DFT results

HfZrSi2C4 [P3m1]
functional: PBEsol
V/N: 13.1 Å³ per atom

Mg3Y4Ga [P4/mmm], +3% biaxial strain in the (001) plane
functional: r2SCAN
out-of-plane strain ε⊥ for the (001) orientation: -3.251 %